Relaxed structures from a DFT study of (1,3-cyclohexadiene)(methylcyclopentadienyl)iridium adsorbed on bare Ir(111)

They can include metastable forms and reference structures, such as a clean host or a free molecule. Learned potentials proposed many of the starting structures, and made any amorphous part.

A slab (C12H15Ir65), relaxed in r2SCAN+rVV10 with the first 32 atoms held:
92
Lattice="10.8437 0 0 -5.4218 9.3909 0 0 0 31" pbc="T T F"
Ir 0 1.565 5
Ir 2.711 1.565 5
Ir 5.422 1.565 5
Ir 8.133 1.565 5
Ir -1.355 3.913 5
Ir 1.355 3.913 5
Ir 4.066 3.913 5
Ir 6.777 3.913 5
Ir -2.711 6.261 5
Ir 0 6.261 5
Ir 2.711 6.261 5
Ir 5.422 6.261 5
Ir -4.066 8.608 5
Ir -1.355 8.608 5
Ir 1.355 8.608 5
Ir 4.066 8.608 5
Ir 1.355 0.783 7.213
Ir 4.066 0.783 7.213
Ir 6.777 0.783 7.213
Ir 9.488 0.783 7.213
Ir 0 3.13 7.213
Ir 2.711 3.13 7.213
Ir 5.422 3.13 7.213
Ir 8.133 3.13 7.213
Ir -1.355 5.478 7.213
Ir 1.355 5.478 7.213
Ir 4.066 5.478 7.213
Ir 6.777 5.478 7.213
Ir -2.711 7.826 7.213
Ir 0 7.826 7.213
Ir 2.711 7.826 7.213
Ir 5.422 7.826 7.213
Ir -1.347 2.342 9.386
Ir 1.363 2.336 9.39
Ir 4.07 2.337 9.389
Ir 6.781 2.344 9.384
Ir -2.701 4.716 9.416
Ir 0.001 4.697 9.385
Ir 2.719 4.699 9.39
Ir 5.431 4.686 9.37
Ir 1.357 7.031 9.405
Ir 4.091 7.04 9.396
Ir -1.363 7.053 9.403
Ir -5.407 9.373 9.411
Ir -2.716 9.372 9.405
Ir -0.007 9.378 9.394
Ir 2.707 9.387 9.369
Ir -4.049 7.045 9.457
Ir 6.762 3.893 11.546
Ir 1.367 8.615 11.545
Ir 0.011 1.584 11.565
Ir 2.711 1.593 11.556
Ir 5.43 1.566 11.557
Ir 8.129 1.563 11.552
Ir -1.334 3.873 11.553
Ir 1.367 3.908 11.564
Ir 4.071 3.907 11.559
Ir 0.039 6.244 11.558
Ir 5.442 6.21 11.604
Ir 2.721 6.257 11.573
Ir -1.358 8.629 11.602
Ir 4.043 8.654 11.562
Ir -2.685 6.193 11.788
Ir -4.1 8.625 11.831
C -1.769 8.257 13.625
C -1.719 6.774 13.684
Ir 4.963 7.555 13.711
C -3.226 8.586 13.808
H -0.798 6.242 13.93
C -3.015 6.218 13.96
H -1.044 8.803 14.233
H 1.979 0.145 14.292
H 8.426 4.18 14.332
H 2.369 6.617 14.32
H 6.676 4.442 14.351
C -3.89 7.372 14.392
H 2.736 9.148 14.38
C 7.641 4.884 14.617
C 3.216 7.052 14.842
C 3.411 8.471 14.891
H 4.29 5.221 15.145
H 10.342 0.532 15.336
C 4.307 6.286 15.361
H -3.898 7.383 15.486
C 4.64 8.883 15.477
H 7.664 5.011 15.707
C 4.914 6.696 16.683
H 5.865 6.179 16.826
C 5.101 8.222 16.754
H -4.7 8.482 16.951
H 4.259 6.346 17.49
H 4.53 8.647 17.587

A slab (C12H15Ir65), relaxed in r2SCAN+rVV10 with the first 32 atoms held:
92
Lattice="10.8437 0 0 -5.4218 9.3909 0 0 0 31" pbc="T T F"
Ir 0 1.565 5
Ir 2.711 1.565 5
Ir 5.422 1.565 5
Ir 8.133 1.565 5
Ir -1.355 3.913 5
Ir 1.355 3.913 5
Ir 4.066 3.913 5
Ir 6.777 3.913 5
Ir -2.711 6.261 5
Ir 0 6.261 5
Ir 2.711 6.261 5
Ir 5.422 6.261 5
Ir -4.066 8.608 5
Ir -1.355 8.608 5
Ir 1.355 8.608 5
Ir 4.066 8.608 5
Ir 1.355 0.783 7.213
Ir 4.066 0.783 7.213
Ir 6.777 0.783 7.213
Ir 9.488 0.783 7.213
Ir 0 3.13 7.213
Ir 2.711 3.13 7.213
Ir 5.422 3.13 7.213
Ir 8.133 3.13 7.213
Ir -1.355 5.478 7.213
Ir 1.355 5.478 7.213
Ir 4.066 5.478 7.213
Ir 6.777 5.478 7.213
Ir -2.711 7.826 7.213
Ir 0 7.826 7.213
Ir 2.711 7.826 7.213
Ir 5.422 7.826 7.213
Ir 0 0.001 9.387
Ir 2.716 0.001 9.395
Ir -1.343 2.347 9.392
Ir 4.079 2.342 9.396
Ir 6.789 2.337 9.401
Ir 1.363 2.366 9.398
Ir -2.699 4.694 9.389
Ir 0.018 4.699 9.418
Ir 2.708 4.7 9.401
Ir 5.423 4.695 9.39
Ir -4.061 7.046 9.384
Ir -1.332 7.03 9.417
Ir 1.365 7.018 9.416
Ir 4.063 7.045 9.403
Ir 0.015 9.377 9.398
Ir 2.707 9.38 9.392
Ir -1.386 3.892 11.544
Ir 0.021 1.583 11.555
Ir 2.709 1.579 11.565
Ir 5.414 1.571 11.572
Ir 8.142 1.564 11.601
Ir 4.096 3.894 11.561
Ir 6.776 3.914 11.561
Ir 2.755 6.247 11.597
Ir -2.739 6.265 11.557
Ir 5.443 6.26 11.558
Ir -4.076 8.619 11.564
Ir -1.389 8.639 11.551
Ir 1.345 8.614 11.558
Ir 4.104 8.608 11.605
Ir 1.375 3.932 11.695
Ir -0.07 6.301 11.766
C 1.46 4.88 13.661
C 2.432 6.05 13.659
Ir 2.441 9.266 13.71
C 0.112 5.499 13.8
C 0.251 6.919 13.857
H -1.201 3.787 13.985
H 3.385 5.858 14.15
C 1.674 7.275 14.171
H -0.559 7.542 14.223
H -0.75 1.5 14.345
H 1.688 4.036 14.318
H -1.946 5.338 14.416
C -1.019 4.765 14.452
H 7.749 2.492 14.719
H 4.875 8.436 14.829
C 9.316 0.956 14.871
C 8.016 1.504 15.076
C 3.994 8.953 15.201
H 1.732 7.275 15.267
H -0.755 4.577 15.501
C 7.066 0.565 15.607
H 6.022 0.868 15.576
H 3.377 7.376 16.509
C 3.437 8.467 16.518
C 2.058 9.096 16.781
H 1.304 8.325 16.961
H 4.148 8.72 17.313
H 7.495 0.325 17.684

The free adsorbate (C12H15Ir), relaxed in r2SCAN+rVV10:
28
C12H15Ir
Ir 0.109 0.38 -0.423
C 2.144 0.057 0.293
C 1.816 -1.004 -0.619
C 1.786 -2.459 -0.294
C 1.623 -0.421 -1.911
C 1.803 0.987 -1.806
C 2.106 1.289 -0.445
H 2.404 -0.061 1.333
H 1.097 -2.994 -0.949
H 2.778 -2.901 -0.418
H 1.472 -2.622 0.736
H 1.364 -0.965 -2.807
H 1.704 1.703 -2.607
H 2.301 2.271 -0.044
C -1.741 1.101 1.905
C -1.946 -0.406 1.704
C -1.503 -0.799 0.309
C -1.926 -0.017 -0.827
C -1.736 1.388 -0.64
C -1.163 1.712 0.644
H -2.684 1.599 2.162
H -1.056 1.289 2.735
H -1.365 -0.975 2.433
H -2.996 -0.687 1.855
H -1.43 -1.871 0.139
H -2.247 -0.432 -1.775
H -1.904 2.103 -1.437
H -0.809 2.734 0.754

A slab (C12H15Ir65), relaxed in rev-vdW-DF2 with the first 32 atoms held:
92
Lattice="10.9141 0 0 -5.4571 9.4519 0 0 0 31.2015" pbc="T T F"
Ir 0 1.575 5.032
Ir 2.729 1.575 5.032
Ir 5.457 1.575 5.032
Ir 8.186 1.575 5.032
Ir -1.364 3.938 5.032
Ir 1.364 3.938 5.032
Ir 4.092 3.938 5.032
Ir 6.821 3.938 5.032
Ir -2.729 6.302 5.032
Ir 0 6.302 5.032
Ir 2.729 6.302 5.032
Ir 5.457 6.302 5.032
Ir -4.092 8.664 5.032
Ir -1.364 8.664 5.032
Ir 1.364 8.664 5.032
Ir 4.092 8.664 5.032
Ir 1.364 0.788 7.26
Ir 4.092 0.788 7.26
Ir 6.821 0.788 7.26
Ir 9.55 0.788 7.26
Ir 0 3.15 7.26
Ir 2.729 3.15 7.26
Ir 5.457 3.15 7.26
Ir 8.186 3.15 7.26
Ir -1.364 5.514 7.26
Ir 1.364 5.514 7.26
Ir 4.092 5.514 7.26
Ir 6.821 5.514 7.26
Ir -2.729 7.877 7.26
Ir 0 7.877 7.26
Ir 2.729 7.877 7.26
Ir 5.457 7.877 7.26
Ir -1.357 2.359 9.447
Ir 1.37 2.354 9.45
Ir 4.096 2.354 9.45
Ir 6.825 2.361 9.444
Ir 0 4.728 9.446
Ir 5.465 4.719 9.432
Ir 2.724 9.449 9.43
Ir -2.72 4.749 9.478
Ir 2.736 4.73 9.452
Ir -4.076 7.092 9.522
Ir -1.372 7.099 9.465
Ir 1.367 7.078 9.463
Ir 4.116 7.086 9.457
Ir -5.442 9.435 9.473
Ir -2.735 9.434 9.467
Ir -0.008 9.439 9.455
Ir 0.009 1.596 11.641
Ir 2.727 1.605 11.63
Ir 5.464 1.576 11.632
Ir 8.18 1.574 11.627
Ir -1.344 3.901 11.63
Ir 1.375 3.935 11.64
Ir 4.096 3.933 11.634
Ir 6.804 3.918 11.621
Ir 0.04 6.283 11.631
Ir 2.738 6.3 11.65
Ir 1.374 8.672 11.62
Ir 4.067 8.713 11.633
Ir 5.474 6.25 11.685
Ir -1.368 8.684 11.674
Ir -2.704 6.234 11.864
Ir -4.128 8.682 11.903
C -1.78 8.312 13.707
C -1.737 6.826 13.77
Ir 4.999 7.621 13.795
C -3.238 8.651 13.887
C -3.042 6.276 14.049
H -0.814 6.288 14.028
H -1.047 8.863 14.315
H 2.006 0.161 14.368
H 2.757 9.246 14.434
H -2.442 4.233 14.451
H 6.71 4.495 14.454
H 2.394 6.699 14.474
C -3.913 7.441 14.472
C 7.679 4.945 14.722
C 3.252 7.16 14.971
C 3.446 8.584 14.963
H 10.421 0.615 15.328
H 4.338 5.334 15.352
C 4.35 6.416 15.519
C 4.684 9.025 15.521
H -3.922 7.459 15.575
H 7.694 5.086 15.82
C 4.963 6.889 16.823
C 5.17 8.419 16.818
H 5.915 6.364 17
H -4.685 8.677 16.977
H 4.297 6.587 17.651
H 4.624 8.892 17.653

A slab (C12H15Ir65), relaxed in vdW-DF2 with the first 32 atoms held:
92
Lattice="11.2731 0 0 -5.6365 9.7628 0 0 0 32.2276" pbc="T T F"
Ir 0 1.627 5.198
Ir 2.818 1.627 5.198
Ir 5.637 1.627 5.198
Ir 8.455 1.627 5.198
Ir -1.409 4.068 5.198
Ir 1.409 4.068 5.198
Ir 4.227 4.068 5.198
Ir 7.045 4.068 5.198
Ir -2.818 6.509 5.198
Ir 0 6.509 5.198
Ir 2.818 6.509 5.198
Ir 5.637 6.509 5.198
Ir -4.227 8.949 5.198
Ir -1.409 8.949 5.198
Ir 1.409 8.949 5.198
Ir 4.227 8.949 5.198
Ir 1.409 0.814 7.499
Ir 4.227 0.814 7.499
Ir 7.045 0.814 7.499
Ir 9.864 0.814 7.499
Ir 0 3.254 7.499
Ir 2.818 3.254 7.499
Ir 5.637 3.254 7.499
Ir 8.455 3.254 7.499
Ir -1.409 5.695 7.499
Ir 1.409 5.695 7.499
Ir 4.227 5.695 7.499
Ir 7.045 5.695 7.499
Ir -2.818 8.136 7.499
Ir 0 8.136 7.499
Ir 2.818 8.136 7.499
Ir 5.637 8.136 7.499
Ir 4.229 2.433 9.742
Ir 7.05 2.442 9.747
Ir -0.007 4.885 9.744
Ir 2.825 4.888 9.748
Ir -1.407 2.445 9.752
Ir 1.41 2.431 9.75
Ir -2.807 4.925 9.806
Ir 5.652 4.897 9.763
Ir -4.224 7.323 9.824
Ir -1.427 7.337 9.777
Ir 1.405 7.322 9.755
Ir 4.244 7.323 9.755
Ir -5.627 9.745 9.785
Ir -2.829 9.738 9.776
Ir -0.017 9.751 9.766
Ir 2.826 9.758 9.751
Ir 5.64 1.635 12.009
Ir 8.442 1.631 12.011
Ir 0.012 1.663 12.018
Ir 2.818 1.671 11.998
Ir -1.386 4.042 12.019
Ir 7.037 4.041 12.006
Ir 1.424 4.071 12.014
Ir 4.231 4.058 12.007
Ir 0.056 6.484 11.991
Ir 2.802 6.511 12.007
Ir 1.416 8.957 12.004
Ir 5.658 6.422 12.061
Ir -1.418 8.971 12.078
Ir 4.189 9.059 12.065
Ir -2.763 6.43 12.335
Ir -4.253 9.003 12.288
Ir 5.243 7.702 14.148
C -1.922 8.648 14.169
C -1.878 7.165 14.335
C -3.386 9.005 14.339
H -0.954 6.643 14.556
C -3.156 6.635 14.681
H -1.197 9.227 14.744
H 2.042 0.216 14.773
H 2.757 6.786 14.848
C -4.072 7.819 14.986
H 6.992 4.824 15.098
H -2.527 4.623 15.172
C 7.927 5.311 15.386
C 3.448 7.39 15.426
H 2.125 9.135 15.352
C 2.979 8.71 15.868
H 4.673 5.703 15.971
C 4.561 6.779 16.077
H -4.159 7.926 16.073
H 7.892 5.483 16.471
C 3.605 9.402 16.844
H 8.886 0.627 17.116
H 5.722 9.395 17.129
C 5.008 7.346 17.423
C 4.843 8.884 17.546
H 6.037 7.057 17.656
H 4.381 6.863 18.187
H 4.821 9.167 18.603
